Formula  Case  Functional  Remark  Result
rutile-phase TiO2 containing 2 Al in place of Ti and 1 vacant O site per 16 formula units  most stable structure found, monoclinic Cm, (110) film epitaxially constrained to RuO2  r²SCAN+rVV10  not checked against measurements; the rutile cell can't hold a distortion that may lower it; for one orientation of the dopants  mean bond length of Al 1.915 Å; shortest bond of Al 1.871 Å; effective coordination number of Al 5.9; largest displacement of Al from its ideal site 0.06 Å; mean bond length of Ti 1.935 Å; shortest bond of Ti 1.754 Å
the 180° domain wall on (10-10) in wurtzite AlN  the zigzag inversion boundary IDB*, at -2% biaxial strain across the polar axis  r²SCAN+rVV10  -  mean bond length of Al (inside a domain) 1.870 Å; mean bond length of Al (at the wall) 1.861 Å; mean bond length of Al (at the moving wall's transition state) 1.854 Å
w-Al0.954B0.046N with a 180° domain wall on (21-30)  kinked IDB*, kink spacing 2½ cells, migrating by kink motion, single random configuration of 216 sites  r²SCAN+rVV10  -  mean bond length of Al (inside a domain) 1.887 Å; mean bond length of B (inside a domain) 1.663 Å; mean bond length of Al (at the wall) 1.880 Å; mean bond length of B (at the wall) 1.652 Å
the 180° domain wall on (21-30) in wurtzite Al0.500Sc0.500N  an IDB* with a kink every 2½ cells, whose step moves those kinks, one random arrangement of 216 sites  r²SCAN+rVV10  -  mean bond length of Al (inside a domain) 1.925 Å; mean bond length of Sc (inside a domain) 2.120 Å; mean bond length of Al (at the wall) 1.931 Å; mean bond length of Sc (at the wall) 2.138 Å
w-Al0.630Sc0.370N with a 180° domain wall on (21-30)  kinked IDB*, kink spacing 2½ cells, migrating by kink motion, single random configuration of 216 sites  r²SCAN+rVV10  -  mean bond length of Al (inside a domain) 1.915 Å; mean bond length of Sc (inside a domain) 2.075 Å; mean bond length of Al (at the wall) 1.918 Å; mean bond length of Sc (at the wall) 2.078 Å
w-Al0.917Y0.083N with a 180° domain wall on (10-10)  IDB*-type inversion domain wall (zigzag), one random occupation of a 216-site cell  r²SCAN+rVV10  -  mean bond length of Al (inside a domain) 1.901 Å; mean bond length of Y (inside a domain) 2.184 Å; mean bond length of Al (at the wall) 1.896 Å; mean bond length of Y (at the wall) 2.248 Å